Simulation summary

Compound; Functional; Result
CH₃CH₂CHC on Pt(111); rev-vdW-DF2; "net QTAIM charge on the adsorbate -0.07 e; adsorbate-induced work function change, one adsorbate per 1.29 nm² -0.61 eV; highest adsorbate normal-mode frequency (harmonic approximation) 3019 cm⁻¹"
CH₃CH₂CH on Mo(110); rev-vdW-DF2; "net QTAIM charge on the adsorbate -0.74 e; adsorbate-induced work function change, one adsorbate per 1.12 nm² -0.54 eV; highest adsorbate normal-mode frequency (harmonic approximation) 3016 cm⁻¹"